Simulation summary

- Ta (Im-3m), vacancy-mediated migration of silicon, substitutional on the Ta site, paired with V_Ta: PBEsol on r²SCAN geometries (remark: not checked against measurements) migration barrier (in all three dimensions) 0.90 eV, top of the highest hop in which the guest moves (above the lowest guest-vacancy pair) 0.71 eV, solute-vacancy binding energy (positive if they attract) 0.56 eV
- gas-phase dissociative electron attachment e⁻ + Cu(acac)(C2H4) → Cu(C2H4) + acac⁻, acac: acetylacetonato: r²SCAN-D4//ωB97X-D3(BJ) (remark: not checked against measurements) thermochemical threshold energy at 0 K 2.33 eV
- free-standing ZrO₂ slab (parent phase: polar orthorhombic Pca21, orientation: (101), cation layers: 8), polar c axis, -1.5% in-plane biaxial strain, unpassivated, face labels refer to the polarization before relaxation: r²SCAN+rVV10 (remark: not checked against measurements; the film left that phase as it relaxed, and what it became depends on the search) mean cation Bader charge in cation layer 1 (counted from the polarization's positive face) 2.60 e, mean cation Bader charge in cation layer 2 (counted from the polarization's positive face) 2.65 e, mean cation Bader charge in cation layer 3 (counted from the polarization's positive face) 2.69 e, mean cation Bader charge in cation layer 4 (counted from the polarization's positive face) 2.68 e, mean cation Bader charge in cation layer 5 (counted from the polarization's positive face) 2.68 e, mean cation Bader charge in cation layer 6 (counted from the polarization's positive face) 2.69 e
- Ga dangling bond (backed by three N) with added OH near the interface of Al2O3 on Al0.25Ga0.75N(0001), 0.8 Å from the Al₂O₃/Ga-face Al₀.₂₅Ga₀.₇₅N(0001) interface (interface 1), on the Al₀.₂₅Ga₀.₇₅N side: r2SCAN (remark: one site in one model; the site was built around H, so may be tight; a lower structure may be missing; the passivant also bonds to other atoms; not checked against measurements) binding energy (positive if bound) relative to a free OH radical (charge 0 before and after) 4.47 eV, binding energy (positive if bound) relative to a free OH radical (Fermi level at the VBM of Al0.25Ga0.75N) 2.16 eV, binding energy (positive if bound) relative to a free OH radical (Fermi level at mid-gap of Al0.25Ga0.75N) 3.61 eV, binding energy (positive if bound) relative to a free OH radical (Fermi level at the CBM of Al0.25Ga0.75N) 4.39 eV